First-principles data

Sr2AuSbO6 (C2/m, #12) by r²SCAN (remark: doubtful: two programs disagree under PBEsol) => directionally averaged hole effective mass (harmonic mean) 3.069 m0
Cs4Pd2Te3Se (Cmc21, #36), Cm ordering, 50% unlike pairs by r²SCAN => directionally averaged hole effective mass (harmonic mean) 2.107 m0, ΔE vs. Pm order 2.314 meV per atom
Ba2ZnO3 (barium zinc oxide) (P-3m1, #164) by PBEsol => directionally averaged hole effective mass (harmonic mean) 0.941 m0
MgBH5 (C2/c, #15) by GLLB-SC => directionally averaged hole effective mass (harmonic mean) 1.732 m0